Calculated properties

1. amorphous In-Ga mixed oxide with a molar In-to-Ga ratio of 1:2, O atom (bonded to 2 In and 1 Ga; 3.31 Å from the defect) at an O vacancy holding two H (charge +2; as one H on metal and a hydroxyl; the missing O was bonded to 3 Ga; nearest metals Ga at 2.0 Å, Ga at 2.1 Å, Ga at 2.3 Å, Ga at 2.8 Å and Ga at 3.1 Å): HSE06 on r2SCAN geometries (remark: such values missed their lab check; a learned potential made the glass) NQCC C_Q for ¹⁷O 6.85 MHz
2. m-HfO$_2$ (P21/c) with 3.12% Se on the anion sublattice, stress-free, Hf32O62Se2 cell: DFT-LDA (remark: not checked against measurements) ε$_∞$ (mean) 5.33
3. 8-formula-unit BaTiO$_3$ perovskite supercell with 2 La substituted for Ba and 2 Ga for Ti, one quasi-random cell, stress-free, space group Cm, pseudocubic axes a ≤ b ≤ c: r2SCAN+rVV10 (remark: not checked against measurements; includes local shifts around the defects) mean Ti polar displacement along the a axis 0.034 Å, b component of the average Ti polar displacement 0.058 Å, mean Ti polar displacement ⟨u$_c$⟩ 0.058 Å
4. interstitial C at the coincidence interface of Si-terminated CoSi2(111) with two sheets of graphene, one solute atom per 1.10 nm², matched at 3:7 surface cells, rotated by 10.9°, graphene strained by 0.1% and 0.1%: r2SCAN+rVV10 (remark: not checked against measurements; an idealized interface, with no sites tried inside the graphene; it's nearly two separate defects in one place; on the faces it's nearly two separate defects) free-surface segregation energy from its most stable form, which pushes one Co off its site into an interstice, in bulk CoSi2 (negative if bound) (solute on the CoSi2 fracture surface) -0.97 eV
5. crystalline Ni$_2$(C$_8$H$_{20}$O$_4$Sb)$_4$, molecular crystal, space group P-1, 1 formula unit per primitive cell: rev-vdW-DF2 mean bond length ⟨d(Ni–O)⟩ 2.078 Å, closest intermolecular Sb···H contact 3.20 Å, closest intermolecular O···H contact 2.43 Å, shortest intermolecular H···H distance 2.24 Å
6. amorphous In-Zn mixed oxide with a molar In-to-Zn ratio of 5:1, O atom (bonded to 3 In; to 4 In without the defect; 2.89 Å from the defect) at an O vacancy holding two H (charge 0; as two H on metals; the missing O was bonded to 2 In and 1 Zn; nearest metals Zn at 1.9 Å, In at 2.2 Å, In at 2.4 Å, Zn at 3.2 Å and In at 3.4 Å): r2SCAN meta-GGA (remark: not checked against measurements; a learned potential made the glass; the structure isn't a minimum in HSE06; with the core hole its sign may differ) initial-state O 1s core-level shift (CLS) from the mean O binding energy in the defect-free film 0.28 eV, defect-induced initial-state shift in the O 1s binding energy of the same atom 0.12 eV
7. WC-type tantalum nitride, Co$_{Ta}$-v$_{Ta}$ pair, in the lowest form on its migration path: GGA-PBEsol (remark: a rival form or path lies close; a doubtful electronic state; not checked against measurements) V$_{rel}$ -6.8 Å³
8. amorphous phase of In-Ga-Zn-O with 3:2:1 cation stoichiometry, In atom (with a share of the trapped electrons; neighbours O at 2.14, 2.19, 2.20 and 2.29 Å; nearest metal Ga at 2.58 Å; 1.57 Å from the defect) at an O vacancy (charge 0; the missing O was bonded to 1 In, 2 Ga and 1 Zn; nearest metals In at 1.6 Å, Ga at 1.6 Å, Ga at 2.7 Å, Zn at 3.1 Å and Ga at 3.2 Å): LAK on r2SCAN geometries (remark: such values missed their lab check, which had only other elements; a learned potential made the glass; the structure isn't a minimum in HSE06) ¹¹⁵In C_Q -164 MHz, η$_Q$ 0.57
9. α-cristobalite SiO$_2$(101) with 4.9 ≡Si-OH per nm² (one OH per surface Si bearing it), etch step (*O)3Si(OH) + HF(g) + NH3(g) → (*O)2SiF(OH) + *OH + NH3(g) (HF breaking the Si-O back bond, with NH3 as the proton's relay), 1.63 nm² cell: rev-vdW-DF2//r2SCAN+rVV10 (remark: not checked against measurements; a better way to the gas may need less; the product is barely a minimum) product desorption energy 0.61 eV
10. hexafluorobutadiene adsorbed on bare TiN(111), ending in Ti, coverage 1.08 per nm², reacted: split into 5 × F (on Ti) and C4F (on Ti), 5 C-F bonds opened: vdW-DF2 (remark: the same calculation in r2SCAN+rVV10 missed its lab check; other products may be lower) energy of reactive adsorption from the gas phase, negative for exothermic adsorption -20.59 eV
11. amorphous phase of In-Ga-Zn-O with 4:1:1 cation stoichiometry, metal with a share of the trapped electrons at interstitial H (charge -1; with two electrons trapped on metals): r2SCAN meta-GGA (remark: such values missed their lab check; a learned potential made the glass; most sites may ionize in a larger cell; some sites include a lasting rearrangement of the glass; most sites are probably less stable than at charge +1) arithmetic mean of the unsigned ⁶⁷Zn quadrupole couplings C_Q (eQV_zz/h) at 4 such zinc sites 29.9 MHz, lowest absolute value of C_Q(⁶⁷Zn) across 4 Zn-occupied sites 15.5 MHz, max abs(C_Q) of ⁶⁷Zn over 4 sites where the atom is Zn 47.3 MHz, 1σ scatter of absolute ⁶⁷Zn C_Q values over 4 sites occupied by Zn 15.1 MHz
12. cubic SiC (3C, F-43m) with 3.12% of the carbon atoms replaced by thallium (1.5×10²¹ cm⁻³), periodic array of neutral dopants, at the undoped r2SCAN lattice, no spin-orbit coupling: HSE06 on r2SCAN geometries (remark: not checked against measurements; the conduction band edge is ill-defined) shift due to doping of the lowest-lying minority-spin state of the split conduction band minimum (CBM) -0.371 eV, share of the minority-spin CBM spectral weight carried by the lowest split level 30 %, ΔE$_{CBM}$ (doped − undoped, 2nd-lowest sublevel, minority spin) 0.216 eV, minority-spin spectral weight of the second-lowest level of the split conduction band edge 63 %
13. rutile germanium dioxide, B$_{i}$ center, charge +3, no free-carrier scattering, 1e20 defects/cm³, averaged over directions: PBEsol (partly with r2SCAN force constants) + T-matrix and Boltzmann transport (remark: the same calculation in r2SCAN missed its lab check on dopants that give free carriers; the defect's scattering is probably a little low) κ$_{ph}$ at T = 200 K 48.9 W/mK, κ$_{ph}$ at T = 400 K 24.7 W/mK, κ$_{ph}$ at T = 600 K 16.7 W/mK
14. gas-phase dissociation CoCp(vtms) → CoCp + SiMe3(vinyl), vtms: vinyltrimethylsilane: PBE0-D3(BJ)//ωB97X-D3(BJ) (remark: not checked against measurements) bond dissociation energy at 0 K 2.04 eV
15. m-HfO$_2$(001)/a-SiO$_2$ heterostructure, O atom (bonded to 1 Si at 1.60 Å and 1 Hf at 1.97 Å with an angle of 136°; 2.5 Å from the defect's centre; 0.8 Å into the amorphous SiO2 from the interface) at interstitial H (charge -1; 1.5 Å into the amorphous SiO2 from the interface) in a stack: HSE06 ΔSCF (remark: atoms' shifts narrowly missed their lab check; one small model of the interface; atoms move off their sites; includes this model's interface dipole) O 1s binding energy shift with respect to the average peak position within the monoclinic HfO$_2$ without the defect -0.56 eV
16. NiF$_2$(s) (space group P42/mnm), etch reaction NiF2(s) + pyridine(g) → NiF2(py)(g) (py = pyridine): HSE06-D3(BJ)//r2SCAN+rVV10 (remark: only r2SCAN+rVV10 has a lab check's verdict) overall reaction energy, normalized per atom removed 1.77 eV